Computed values

lenaite (AgFeS2), Cu-on-Ag substitution, 1 in 16 by PBEsol => substitutional energy -0.36 eV
SrMg2Au4Al [R-3m], neutral Mg vacancy, 32-atom cell, from the pure elements by PET-OMat-S (machine-learned potential) => energy of formation 1.30 eV
RbMoPO5Cl [P4/nmm], (100) face, 9.7 Å film by SOGGA => CBM depth below vacuum 4.47 eV
zirconium tungsten silicide (ZrWSi) [Pnma], (100) face, 10.4 Å film by r2SCAN+rVV10 => WF 3.26 eV
cesium thallium manganese chloride (Cs2TlMnCl6) [Fm-3m], neutral Cl monovacancy, 40-atom cell, from the pure elements by r2SCAN => energy of formation 1.11 eV
iron copper sulfide (FeCu4S4) [I-42m] by rMS-RPBEl => density of states N(E) averaged over approximately E_F ± 0.4 eV 0.354 states/eV per atom, DOS spin polarization near E_F 63.71 %, largest local spin magnetic moment μ_spin 3.161 μ_B
MgSeO3 [Pnma], (100) face, 8.8 Å film by PBEsol => E_vac − E_VBM 6.70 eV
manganese silver indium telluride (MnAgIn2Te4) [I-42m], Fe-on-Mn substitution, 1 in 4 by r2SCAN => lattice parameter a 6.593 angstrom, cell length c 12.63 angstrom, ⟨d_NN⟩ (dopant site, 4-fold coordination) 2.612 angstrom, change in average atomic volume -1.093 %